{"compound": "Ag2BaSe4Sn", "space_group": "I222, orthorhombic", "system": "(010) face, film thickness 11.6 Å", "method": "DFT (PBEsol)", "electron affinity [eV]": 4.30}
{"compound": "AlMgO4Sc", "space_group": "R3m, rhombohedral", "system": "(11-20) face, film thickness 4.9 Å", "method": "r2SCAN meta-GGA", "electron affinity [eV]": 1.67}
{"compound": "SrCaPBr", "space_group": "P4/mmm", "system": "(110) surface, 6.1 Å film", "method": "DFT (PBEsol)", "electron affinity [eV]": 2.67}
{"compound": "zinc-blende AlAs", "space_group": "F-43m", "system": "(110) surface, 14.2 Å film", "method": "PW91", "electron affinity [eV]": 4.46, "experiment": "AlAs (F-43m): electron affinity 3.5 eV (300 K)"}
{"compound": "CuInS2", "space_group": "P3m1, trigonal", "system": "(11-20) face, film thickness 7.9 Å", "method": "PBE+D3(BJ)", "electron affinity [eV]": 4.56, "experiment": "CuInS2 (chalcopyrite, I-42d): electron affinity 4.04 eV"}
{"compound": "InN3Sc2", "space_group": "I4/mmm, tetragonal", "system": "(110) face, film thickness 6.9 Å", "method": "DFT (PBE)", "electron affinity [eV]": 2.97}
{"compound": "Bi3SbTe6", "system": "free-standing 2D crystal", "method": "DFT (PBE)", "electron affinity [eV]": 4.48}
{"compound": "MoO6RuSr2", "space_group": "I4/m, tetragonal", "system": "(100) face, film thickness 11.2 Å", "method": "DFT (PBEsol)", "electron affinity [eV]": 3.93}
{"compound": "wurtzite CdTe", "space_group": "P63mc", "system": "(10-10) surface, 4.0 Å film", "method": "DFT (PBEsol)", "electron affinity [eV]": 3.53, "experiment": "CdTe (cubic, F-43m): electron affinity 4.28 eV"}
{"compound": "O2Si", "space_group": "Cc, monoclinic", "system": "(010) face, film thickness 4.4 Å", "method": "DFT (PBE)", "electron affinity [eV]": 2.88, "experiment": "O2Si (amorphous): electron affinity 0.9 eV (298 K)"}
{"compound": "SSeW", "space_group": "R3m, rhombohedral", "system": "free-standing 2D crystal, 3 layers thick", "method": "DFT-LDA", "remark": "doubtful", "electron affinity [eV]": 5.06}
{"compound": "ClHK2", "space_group": "R-3m, rhombohedral", "system": "(11-20) face, film thickness 6.4 Å", "method": "DFT (PBE)", "electron affinity [eV]": 1.08}
{"compound": "STi", "space_group": "P-6m2, hexagonal", "system": "(11-20) face, film thickness 6.5 Å", "method": "optB88-vdW", "electron affinity [eV]": 4.10}
{"compound": "ordered Ga0.5Al0.5P0.5As0.5", "space_group": "P3m1, trigonal", "system": "(11-20) face, film thickness 9.8 Å", "method": "DFT-LDA", "electron affinity [eV]": 4.15}
{"compound": "ordered CuIn0.5Al0.5O2", "space_group": "P-3m1, trigonal", "system": "(10-10) face, film thickness 8.0 Å", "method": "DFT (PBEsol)", "electron affinity [eV]": 4.46}
{"compound": "ordered Sn0.25Ge0.75Se", "space_group": "P21/m, monoclinic", "system": "free-standing 2D crystal, 1 layer thick", "method": "DFT-LDA", "remark": "doubtful", "electron affinity [eV]": 3.66}
{"compound": "ordered KCl0.5I0.5", "space_group": "R-3m, rhombohedral", "system": "(11-20) face, film thickness 6.8 Å", "method": "WC", "electron affinity [eV]": 1.05}
{"compound": "Au2O3", "space_group": "Fdd2, orthorhombic", "system": "(010) face, film thickness 6.4 Å", "method": "DFT (PBEsol)", "electron affinity [eV]": 6.43}
{"compound": "GeSb2SeTe3", "space_group": "R3m, rhombohedral", "system": "free-standing 2D crystal, 1 layer thick", "method": "rev-vdW-DF2", "remark": "doubtful", "electron affinity [eV]": 4.37}
{"compound": "tetragonal AgGaS2", "system": "(110) face, film thickness 10.0 Å", "method": "DFT (PBEsol)", "electron affinity [eV]": 4.28}
{"compound": "NbS2I2", "system": "Te substituting for I in a sheet, 8.33% Te", "method": "DFT-LDA", "electron affinity [eV]": 5.34}
{"compound": "α-Hg2MoO4", "system": "free-standing 2D crystal, 1 layer thick", "method": "HSE06@PBE", "electron affinity [eV]": 4.13}
{"compound": "BiITe", "space_group": "P3m1, trigonal", "system": "free-standing 2D crystal, 1 layer thick", "method": "DFT-LDA", "remark": "doubtful", "electron affinity [eV]": 4.51}
{"compound": "I6Na2Re", "space_group": "R-3, rhombohedral", "system": "free-standing 2D crystal, 1 layer thick", "method": "DFT (PBE)", "electron affinity [eV]": 4.99}